| formula | symmetry | case | method | remark | result |
|---|---|---|---|---|---|
| GeSi2O6 | C2/c, no. 15 | Ge self-interstitial | HSE06 hybrid DFT | further charges may be stable | transition level (2+/0) above E_v 2.94 eV; transition level (2+/0) below E_c 3.69 eV |
| Ca5Al2Sb6 | Pbam, no. 55 | H in an interstitial position | HSE06 hybrid DFT | - | transition level (1+/1−) above E_v 0.17 eV; transition level (1+/1−) below E_c 0.46 eV |
| HfRuRhSn | F-43m, no. 216 | neutral Hf monovacancy, Hf-rich | r2SCAN meta-GGA | - | unrelaxed formation energy E_f 2.84 eV |
| Ni2NbSn | Fm-3m, no. 225 | (110) facet, top layer Ni2NbSn, then Ni2NbSn | r2SCAN meta-GGA | - | WF 4.62 eV |
| CaSi(BO3)2 | R-3, no. 148 | La-on-Ca substitution | r2SCAN with HSE06 band edges | - | triple acceptor level (2−/3−) above E_v 7.50 eV; triple acceptor level (2−/3−) below E_c 0.36 eV |
| GaAs | - | Mn-on-Ga substitution | r2SCAN with HSE06 band edges | - | N_unpaired (q = 0) 4; N_unpaired (q = -1) 5 |
| Al4Sb3As | P-43m, no. 215 | neutral Sb monovacancy, Sb-rich | r2SCAN+rVV10 | - | unrelaxed formation energy E_f 4.55 eV |
| MgTeO4 | P2/c, no. 13 | Mg self-interstitial | r2SCAN with HSE06 band edges | further charges may be stable | transition level (2+/0) above E_v 2.81 eV; transition level (2+/0) below E_c 0.81 eV |
| LaAu3In4 | P4/mmm, no. 123 | (112) facet, top layer Au, then 2 In | r2SCAN meta-GGA | - | outward relaxation of surface Au atoms relative to the slab center -0.57 Å |
| rutile GeO2 | P42/mnm, no. 136 | Si-vacancy pair (Si_{Ge}–V_{Ge}) | r2SCAN meta-GGA | Si_Ge–v_Ge can rearrange into a lower defect | metastable double acceptor level (1−/2−) above E_v 0.54 eV |
| Ge4Se3S | P-1 | Se vacancy, site 2i at 0.3 0.3 0.35 | DD-RSH-CAM | further charges may be stable | transition level (2+/0) above E_v 0.65 eV; transition level (2+/0) below E_c 0.80 eV; acceptor level (0/1−) above E_v 0.87 eV; acceptor level (0/1−) below E_c 0.58 eV; double acceptor level (1−/2−) above E_v 0.98 eV; double acceptor level (1−/2−) below E_c 0.48 eV |
| SrV13O18 | P1, no. 1 | - | r2SCAN+U | - | V–O nearest-neighbor distance 1.95 Å; Sr–O nearest-neighbor distance 2.83 Å |
| Ag3AsSe4 | Pmn21, no. 31 | small electron polaron | r2SCAN+rVV10 | no self-trapped carrier was found | self-trapping energy E_ST 0.00 eV |
| Y4Zr3O12 | P1 | (10-2) surface, ending in 2 O over 4 O and, on the other side, ending in 3 O over 2 O | r2SCAN meta-GGA | - | average surface formation energy 1.02 J/m^2; energy of filled surface states above the top of the valence band 0.49 eV; offset of the empty surface band minimum below the bulk CBM 0.35 eV; isotropic part of the mean tensile surface stress 2.5 N/m |
| NaPrO2 | I41/amd, no. 141 | Mg-on-Pr substitution | r2SCAN with HSE06 band edges | further charges may be stable | number of unpaired electrons outside 4f shells in charge state +2 1; number of unpaired electrons outside 4f shells in charge state 0 1; number of unpaired electrons outside 4f shells in charge state -1 0.00 |
| SiGe | F-43m | Sb migration by the interstitial mechanism, ordered zinc-blende, charge -1 | HSE06 hybrid DFT | - | barrier to migration along the (1 -1 -1) plane 0.94 eV |